First-principles data

At the PBEsol (partly with r2SCAN force constants) + T-matrix and Boltzmann transport level, a Bi_P center in ZB InP (neutral defects at 1e20 cm⁻³) (remark: the same calculation in r2SCAN missed its lab check) shows a mean defect-induced phonon scattering rate at 0.5 THz of 0.22 ns⁻¹, a mean defect-induced phonon scattering rate at 1 THz of 58 ns⁻¹, a mean defect-induced phonon scattering rate at 1.5 THz of 39 ns⁻¹, a mean defect-induced phonon scattering rate at 2 THz of 43 ns⁻¹ and a mean defect-induced phonon scattering rate at 3 THz of 5.2 ns⁻¹. At the B3LYP-D4/C-PCM level, the first intermediate in the aqueous cleavage of the Si-N bond of Si(OH)2F-NHSiH3 (a cluster model of silicon nitride) by acid hydrolysis with H3O⁺ (3 further explicit waters, etchant at 1 mol/L, associative path; at this point: adduct) shows a Si-N bond distance (bond to the leaving group) of 1.936 angstrom. At the rev-vdW-DF2//r2SCAN+rVV10 level, Cl-covered Si(100) at 8.5 Cl atoms/nm², starting from the clean p(2×2) buckled-dimer surface (1.18 nm² supercell) (remark: a rebuilt layer, which a real surface needn't reach; r2SCAN+rVV10 missed its lab check on level shifts) shows a shift of the vacuum level from the unmodified surface, relative to the potential deep in the slab of 0.66 eV. At the r2SCAN on r2SCAN+rVV10 geometries level, a surface Ru atom (bonded to 2 H and 9 Ru, and to S of the adsorbate; 0.1 Å above the adsorbate-free surface's top heavy atom; one of 3 alike) beside reacted COS (turned into CHOS (with H from the slab, on Ru)) on H_fcc/Ru(0001) at θ_H = 1 (θ = 0.99 nm⁻²) (remark: other products may be lower) shows a ground-state QTAIM charge of Ru of 0.20 e, a QTAIM charge of Ru in the presence of the core hole, including the hole's charge of -0.12 e and a CLS_max − CLS_min for Ru 3d5/2 over like atoms (initial state) of 0.11 eV. According to HSE06 on r2SCAN geometries, an In atom (neighbours O at 2.10, 2.11, 2.17, 2.17, 2.26 and 2.29 Å; nearest metal Ga at 2.93 Å; 5.03 Å from the defect) at an O vacancy holding one H (charge 0; as H on metal; the missing O was bonded to 1 In, 1 Ga and 1 Zn; nearest metals Zn at 1.8 Å, Ga at 1.8 Å, In at 2.5 Å, Ga at 3.1 Å and Zn at 3.2 Å) in amorphous In-Ga-Zn oxide (In:Ga:Zn = 1:3:2) (remark: a learned potential made the glass; this form is never the stable one in HSE06) has an atomic s spin population ρs in the PAW sphere of 0.003 electrons, a p-electron spin moment of the atom within its PAW sphere of 0.002 electrons and a d spin density integrated over the atom's PAW sphere of 0.001 electrons. According to binary-encounter-Bethe (BEB) theory on Hartree-Fock orbitals with an ωB97M-V threshold, gaseous Sc(OH) (name: hydroxoscandium) (remark: not checked against measurements; its ionization threshold is unsure; Hartree-Fock's electronic state may differ from DFT's; spin-contaminated) has a rate coefficient for ionization by electron impact (Maxwell–Boltzmann distribution, k_BT_e = 2 eV) of 2.6e-15 m³/s, a rate coefficient for ionization by electron impact (Maxwell–Boltzmann distribution, k_BT_e = 3 eV) of 9.7e-15 m³/s, a rate coefficient for ionization by electron impact (Maxwell–Boltzmann distribution, k_BT_e = 5 eV) of 3.1e-14 m³/s and a rate coefficient for ionization by electron impact (Maxwell–Boltzmann distribution, k_BT_e = 10 eV) of 8.9e-14 m³/s. According to LAK on r2SCAN geometries, germanium-doped In2O3 (Ia-3) containing 9.5×10²⁰ cm⁻³ of substitutional Ge_In (3.12% of that sublattice) (neutral dopant in a periodic supercell, site coordinated by 6 O, undoped r2SCAN lattice parameters, site symmetry -3, without SOC) (remark: the same calculation in HSE06 missed its lab check; another form is close in energy, and other methods may prefer it) has an optical bandgap increase with EF raised rigidly in the undoped host bands to give the same electron count of 1.184 eV, an optical mass m_opt of the unperturbed host bands filled to the same electron concentration of 0.392 m_e and a ħω_p (unscreened, undoped host in the RBA, equal electron density) of 1.83 eV. According to LC-ωPBE-D3(BJ)/SMD//B3LYP-D4, In–O bond cleavage in InF2(H2O)-OIn(OH)2(H2O) (a cluster model of In2O3) by HF2⁻ in aqueous solution (3 additional explicit H₂O, etchant at 1 mol L⁻¹, path starting with binding of the new group at the metal center) (remark: this method missed its lab check; includes the metal's uptake of water; the metal may hold too few waters; forms with a further bridge, which can be much lower, were left out) has a product-complex free energy at 25 °C, referenced to the free reactants of -46.9 kJ mol⁻¹. According to HSE06, F on Ge's site in diamond-cubic Ge (Fd-3m) (with the pure elements as reservoirs) (remark: an unsure finite-size correction; not checked against measurements) has a formation energy with the Fermi level at midgap of 0.08 eV, a ground-state defect charge for EF − EV = Eg/2 of 0.00 e, a ΔEf(q = +1) with the Fermi energy at the VBM of 0.05 eV, a ΔEf(q = 0) with the Fermi energy at the VBM of 0.08 eV and a ΔEf(q = -3) with the Fermi energy at the VBM of 1.63 eV. At the r2SCAN level, an extra Cu atom in OSG (SiCOH) with a methyl group on every Si (in the +2 charge state, mean over the most stable site of each cell) (remark: the glass is a bond-switching model) shows a Bader charge of Cu of 1.24 e and a net magnetic moment (spin) of 1 μB. According to LAK on r2SCAN geometries, an O atom (bonded to 2 Ga and 1 Zn; 2.74 Å from the defect) at an O vacancy (charge 0; the missing O was bonded to 1 Ga and 2 Zn; nearest metals Ga at 1.6 Å, Zn at 1.6 Å, Zn at 1.7 Å, Zn at 3.2 Å and Ga at 3.3 Å) in amorphous Ga-Zn oxide (Ga:Zn = 1:5) (remark: such values missed their lab check; a learned potential made the glass) has a ¹⁷O C_Q of 5.20 MHz. According to r2SCAN-D4//ωB97X-D3(BJ), the reactant complex of the gas-phase abstraction Ru(C2H5)Cp(CO)2 + OH → Ru(CH3CH)Cp(CO)2 + H2O (spin multiplicity 2) (remark: not checked against measurements) has a relative enthalpy ΔH at 298 K (isolated reactants taken as zero) of -17.0 kJ mol⁻¹. When TaPd3 (I4/mmm) is measured, a = 3.89 Å (TiAl3 type (DO22)). According to RPBE, D022 TaPd3 (I4/mmm) has a unit-cell parameter a of 3.9539 angstrom and a unit-cell parameter c of 8.1225 angstrom. At the RPBE level, NiAl (Pm-3m) (under [111] uniaxial compressive stress) (remark: past the first instability in r2SCAN) shows a true compressive stress at 24% compression of 207.2 GPa, a true compressive stress at 26% compression of 245.3 GPa, a true compressive stress at 28% compression of 289.3 GPa and a true compressive stress at 30% compression of 341.5 GPa. At the rev-vdW-DF2 level, an ordered monolayer of the phosphonic acid C6H6F9O3P (R-PO(OH)2 → RPO3H* + H*, R = 1H,1H,2H,2H-perfluorohexyl, H* on a surface anion) on clean alpha-Al2O3 (0001) (2.04 × 10¹⁴ molecules/cm², 2 per cell) (remark: protons moved, so the layer isn't quite the equation's product; includes a rearrangement of the surface) shows a no. of gauche bonds in tails of 0 per cell, an average number of molecule–surface bonds of 3 per molecule and an average O(molecule)–Al(surface) bond distance of 1.84 angstrom. At the HISS level, a Si dangling bond (backed by two Si and one O) near the interface of HfSiO4 on Si(001) (0.6 Å into the Si from interface 2, the lower (001) face of Si against HfSiO4, Fermi level at the VBM of Si, against H2 molecules) (remark: one site in one model; a nearby site is lower; a lower state of another sort isn't counted; not checked against measurements) shows a ΔEf (q = -1) from the H-terminated site of 2.77 eV. At the PBE0-D3(BJ) level, gaseous Sn(MeCp)2 shows a shortest center-to-ligand Sn-C distance of 2.573 angstrom, a longest Sn-C bond length, centre to ligand of 2.837 angstrom, an IAO charge on the central Sn of 0.74 e and a Q_Bader of the central Sn of 1.01 e. At the B2GP-PLYP-D3(BJ)//ωB97X-D3(BJ) level, the gas-phase dissociation NiCl2(thf) → NiCl2 + THF (thf: tetrahydrofuran) (remark: not checked against measurements) shows a bond dissociation energy at 0 K of 1.16 eV. According to B3LYP-D4/C-PCM, the second intermediate in the aqueous cleavage of the Ge-H bond of GeF3-H by HF2⁻ (3 further explicit waters, etchant at 1 mol/L, associative path; at this point: adduct) has a Ge-H bond distance (bond to the leaving group) of 1.540 angstrom. At the r2SCAN-D4//ωB97X-D3(BJ) level, the gas-phase DI process e⁻ + Rh(SiH3)(CO)3 → 2e⁻ + Rh(CO)3⁺ + SiH3 (remark: not checked against measurements) shows a thermodynamic energy threshold E_thr at 0 K of 10.43 eV. According to r2SCAN+rVV10, wurtzite Al0.67Sc0.33N doped with 16.7% B on the cation sites ((0001) film, 0% biaxial strain, Al24Sc16B8N48 SQS cell, homogeneous polarization switching via the h-BN-like structure) has a VTS per cation of 20.63 Å3, a transition-state c/a ratio of 1.430 and a computed bandgap energy (at the transition state) of 1.45 eV. According to LAK on r2SCAN geometries, an O atom (bonded to 3 Ga at 1.85 to 1.99 Å) (the higher in coupling of 2 such) in amorphous multicomponent oxide with In, Ga and Zn cations in a mole ratio of 2:2:1 (quenched structure 7, no defects) (remark: such values missed their lab check; a learned potential made the glass) has a ¹⁷O C_Q of 5.34 MHz. At the transition-state theory on rev-vdW-DF2//r2SCAN+rVV10 level, the reaction [C4H8O]* + Ru(PhEt)(Et-chd) → [C4H8O]Ru(PhEt)* + Et-chd (Ru(PhEt)(Et-chd) = (1-ethyl-1,4-cyclohexadiene)(ethylbenzene)ruthenium) at a full inhibitor layer of butanal (bound by butanal → C4H8O*; 0.9 per nm²) on amorphous Si3N4, surface groups: 4.3 NH2/nm² + 4.3 NH/nm² (10 Pa gas pressure, 1.16 nm² cell) (remark: not checked against measurements; a spectator ligand has slipped on or left its metal; from a constrained structure, not a true saddle; its edge-sharing tetrahedra may be unusually reactive; one patch of a glass that a learned potential made; the constraint may raise the top; the slab has a lower form; with estimated vibrations) shows a log₁₀ of the net reaction rate per surface site (s⁻¹) at 150 °C, side reactions ignored of -33.1, a log₁₀ of the net reaction rate per surface site (s⁻¹) at 250 °C, side reactions ignored of -26.7 and a log₁₀ of the net reaction rate per surface site (s⁻¹) at 350 °C, side reactions ignored of -22.4. According to ωB97M(2)//PBE0-D3(BJ), the gas-phase reaction Ir(acac)(CO)2 → Ir(CO)2 + acac (acac: acetylacetonato) (remark: not checked against measurements; spin-orbit coupling is treated only roughly) has a BDE_298 of 456.2 kJ mol⁻¹. According to PBEsol on rescaled r2SCAN geometries, (111) cleavage through a layer of substitutional Ni on Cu sites in Cu (Fm-3m) (Ni coverage 4.52 atoms nm⁻² or 1 per 4 primitive 1×1 cells, no net cell charge, cleavage through a 2.06 Å interlayer gap) (remark: not checked against measurements) has a relaxed work of separation W_sep (both surfaces combined) of 3.48 J m⁻². According to ωB97M-V//PBE0-D3(BJ), the gas-phase reaction SnMe3Br → SnMe2Br + Me has a BDE_298 of 288.9 kJ mol⁻¹, a ΔG_rxn at 298 K and 1 bar of 240 kJ mol⁻¹, a ΔG_rxn at 500 K and 1 bar of 205 kJ mol⁻¹ and a ΔG_rxn at 700 K and 1 bar of 171 kJ mol⁻¹. At the HSE06 on r2SCAN geometries level, an O atom (neighbours Ga at 1.88 Å (which has 4 O), Ga at 1.89 Å (3 O), Ga at 1.95 Å (5 O); 3.02 Å from the defect) at an O vacancy (charge +1; the missing O was bonded to 2 Ga and 1 Zn; nearest metals Ga at 1.9 Å, Ga at 2.0 Å, Zn at 2.5 Å, Ga at 3.0 Å and Ga at 3.2 Å) in a-Ga-Zn-O (cation ratio Ga:Zn = 5:1) (remark: not checked against measurements; a learned potential made the glass; this form is never the stable one in HSE06) shows a Fermi contact coupling A_iso of ¹⁷O of -67.7 MHz, a smallest-magnitude principal value of the ¹⁷O hyperfine tensor of -59.0 MHz, a ¹⁷O HFC tensor principal value of intermediate magnitude of -59.3 MHz and a ¹⁷O hyperfine coupling Azz (largest-magnitude principal value) of -84.8 MHz. According to rev-vdW-DF2//r2SCAN+rVV10, the ligand transfer F* + AlH(CH3)2 → H* + AlF(CH3)2, which hands H to a top Hf atom (originally bonded to 5 F and 3 O) on fluorinated monoclinic HfO2(-111), with 18.3 F per nm² (1.31 nm² cell) (remark: r2SCAN+rVV10 missed its lab check on barriers; a lower path may exist; other bonds change too; the starting site has a lower form; the surface is metastable, as it has a lower form) has an activation energy Ea, referenced to the adsorbed state of 1.03 eV, an ETS relative to the separated reactants of -0.47 eV, an Ea,rev (from the adsorbed products) of 1.73 eV and an overall barrier height with desorption, max(Ej − Ei) for state j after state i of 2.06 eV. According to r2SCAN with HSE06 band edges, a Cr_i center in rhombohedral AlF3 (at the chemical-potential limit giving the lowest formation energy, Δμ(Cr) = 0 eV (elemental reference)) (remark: a lower state may be missing; an unsure finite-size correction; not checked against measurements) has a ΔEf(q = +4) with the Fermi energy at the VBM of -11.50 eV, a ΔEf(q = +2) with the Fermi energy at the VBM of -8.50 eV and a formation energy with the Fermi level at midgap of 2.01 eV. At the B3LYP-D4/C-PCM level, the splitting of the silicon model compound SiH2(OH)-SiF3 at the Si-Si bond by the HF2⁻ anion in water (3 added explicit waters, c(etchant) = 1 mol/L, along the associative path) (remark: this method missed its lab check) shows a ΔG at 25 °C from the lower to the upper of the two points defining the ωB97M-V barrier of 25.3 kJ mol⁻¹. According to harmonic transition-state theory on optB88-vdW//rev-vdW-DF2, acac* + N2H4* → Hacac* + NH2NH* on Rh(211) (Hacac: acetylacetone (enol), acac: acetylacetonate) (remark: the same calculation in rev-vdW-DF2 missed its lab check on barriers; a lower minimum lies just before the saddle) has a log10 of the forward rate constant in s⁻¹ at 200 °C, per site at unit coverages of 7.6, a log10 of the forward rate constant in s⁻¹ at 300 °C, per site at unit coverages of 8.2 and a log10 of the forward rate constant in s⁻¹ at 400 °C, per site at unit coverages of 8.7. At the r2SCAN-D4//rev-vdW-DF2 level, the sublimation 1/2 Y2(C2H12B2N)6(s) → YB6C6H36N3(g) (C2H12B2N has SMILES [BH3-][N+]([BH3-])(C)C) (molecular crystal, space group Pna21, 4 formula units per primitive cell) (remark: the same calculation in rev-vdW-DF2 missed its lab check on differences between like compounds) shows a ΔE_sub (static, no vibrations) of 184.7 kJ mol⁻¹ and a Δ_subH at 298 K (approximated by static Δ_subE − 2RT) of 179.8 kJ mol⁻¹.